CaCo₂As₂ (calcium cobalt arsenide) (space group P3̄m1); PET-OMat-S (machine-learned potential); V/N: 17.8 A^3/atom
ordered Sn₀.₅Si₀.₁₂₅Ge₀.₃₇₅ (space group Cm), uniaxially strained by +0.5% along [001]; PBEsol+D3(BJ); strain energy per atom: 0.246 meV per atom; applied uniaxial stress (σ > 0 for tension): 0.324 GPa
ScAg2Zn3 (space group P6/mmm); HSE06; formation energy per atom: -0.18 eV atom⁻¹
Sr-Ca-Au-Ga compound SrCaAuGa (space group R3m), fixed SrCaRhGa cell; PBEsol; ab-plane ρ × λ: 14.74 10⁻¹⁶ Ω m²; ρ × λ parallel to the c axis: 17.77 10⁻¹⁶ Ω m²
K2PdS2 (space group Cmc21); revPBE0; Debye temperature derived from elastic moduli: 232.2 K
CdSn₂ZnO₄ (cadmium tin zinc oxide) (space group Pm); LDA; formation energy per atom: -1.32 eV atom⁻¹
NaBiTi₂O₆ (BNT) (space group Imm2); r2SCAN+D3(BJ)-ATM; formation energy per atom: -2.66 eV atom⁻¹
BeCdPo₂ (space group Pmn2₁); PET-MAD-S 1.6 (machine-learned potential); K0: 39 GPa
AgAsO₃ (space group R3̄); r2SCAN; lowest zone-center optical phonon frequency (negative if imaginary): 79.58 cm^-1; lattice thermal conductivity at 300 K, averaged over x, y and z: 3.587 W m-1 K-1; lattice thermal conductivity perpendicular to the c axis at 300 K: 4.761 W m-1 K-1; c-axis component of the lattice thermal conductivity tensor at 300 K: 1.240 W m-1 K-1; average lattice thermal conductivity of the isotopically pure crystal at 300 K: 3.595 W m-1 K-1
Mo2SnS6 (space group P-3m1), on the lattice of Hf2SnS6; PBEsol; electronic DOS in a window of about ±0.2 eV centered on the Fermi energy: 0.613 states/eV per atom; highest spin moment of any atom: 0.000 Bohr magnetons
Ti-Ta-V-Mn compound Ti₄TaV₃Mn₂ (space group Amm2), uniaxially strained by +2% along [100]; r2SCAN; V/N: 14.6 A^3/atom
BrFSn (space group P2₁/m); HSE06; theoretical electronic band gap: 2.90 eV